According to r2SCAN, S migration by the interstitial mechanism in Pd [Fm-3m] (at the highest saddle for diffusion in three dimensions, S next to 4 Pd) (remark: run without spin, though r2SCAN would give the crystal moments) has a minimum S-Pd distance of 2.08 Å, a distance from S to the nearest ideal Pd lattice site of 1.60 Å and a sulfur hopping distance of 1.69 Å.